Computed values

A (001)-oriented surface of C11b WSi<sub>2</sub> (film thickness 7.8 Å) was studied in GGA-PBEsol, where its electronic density of states near the Fermi level (within about 0.2 eV) equals 0.585 states/eV per atom.
Within GGA-PBEsol, a (100)-oriented surface of platinum palladium germanide (PtPdGe<sub>2</sub>) in Pmn2<sub>1</sub> (film thickness 5.5 Å) is found to have an average nearest-neighbor distance of 2.459 angstrom, a geometric slab thickness excluding atomic radii of 3.606 angstrom and a shortest interatomic distance of 2.440 angstrom.
Ge1 Si1 W1 in I4mm was studied in PET-OMat-S (machine-learned potential), where its Hill shear modulus equals 139.0 GPa, its VRH-averaged elastic modulus E equals 335.1 GPa, its second-order elastic constant C<sub>11</sub> equals 328.0 GPa, its second-order elastic constant C<sub>12</sub> equals 137.4 GPa, its second-order elastic constant C<sub>13</sub> equals 91.40 GPa and its second-order elastic constant C<sub>33</sub> equals 410.2 GPa.
Within RPBE, the (100) surface of KAg2SbTe4 in I-42m (11.0 Å film) is found to have an electron affinity (EA) of 3.9 eV.